DFT results

At the r²SCAN level, tetragonal ThCoSi3 (space group I4mm, No. 107) shows a formation energy of -0.64 eV/atom.

According to r²SCAN, LaMg2Sb2 (space group P-3m1) has a formation energy of -0.86 eV/atom.

At the r²SCAN level, RbKCoH5 (space group Pmmm) shows a formation energy of -0.20 eV/atom.

According to r²SCAN, rhombohedral Mo3Re (space group R-3m, No. 166) has a formation energy of 0.02 eV/atom.

When ScH2 (Fm-3m) is measured, the formation enthalpy is -200.4 kJ/mol, or -0.6923 eV/atom (CaF2 type, 298 K). According to r²SCAN, fcc ScH2 has a formation energy of -0.75 eV/atom.

According to r2SCAN+rVV10, monoclinic RhAu3Sn4 (space group P2/m, No. 10) has a formation energy of -0.23 eV/atom.

At the PBEsol level, tetragonal BaAgSn3 (space group I4mm, No. 107) shows a formation energy of -0.47 eV/atom.

At the vdW-DF3-opt2 level, trigonal SbTe2 (space group P-3m1, No. 164) shows a formation energy of -0.04 eV/atom.